Calculated properties

According to DFT-PBEsol, VMoNi4 (Pmmn) (2 + 2 superlattice) has an elastic-constant Debye temperature TD of 499.4 K.

At the SevenNet-l3i5 (machine-learned potential) level, Hf3Zr3Pt4Ni2 (Pm) (1 + 1 superlattice) shows an elastic-constant Debye temperature TD of 186.1 K.

According to PET-MAD-S 1.6 (machine-learned potential), LaCuHg2 (Cmcm) has an elastic-constant Debye temperature TD of 129.5 K.

According to MACE-MPA-0+D3(BJ) (machine-learned potential), ordered In0.5Ga0.5P (P3m1) (1 + 1 superlattice) has an elastic-constant Debye temperature TD of 317.7 K.

According to DFT-r2SCAN, ordered PdAl0.5Ga0.5 (P4/mmm) (1 + 1 superlattice) has an elastic-constant Debye temperature TD of 299.8 K.

According to PET-OMat-S (machine-learned potential), Ta4Mn3Fe (Pmmm) has an elastic-constant Debye temperature TD of 367.8 K.

At the SevenNet-l3i5 (machine-learned potential) level, BaSrRuNbO6 (F-43m) (1 + 1 superlattice) shows an elastic-constant Debye temperature TD of 461.4 K.

According to MACE-MPA-0 (machine-learned potential), ordered YCd0.5Zn0.5 (Pmma) has an elastic-constant Debye temperature TD of 239.6 K.

According to DFT-PBEsol, Ni4In3Sn3 (P2/m) (1 + 1 superlattice) has an elastic-constant Debye temperature TD of 271.0 K.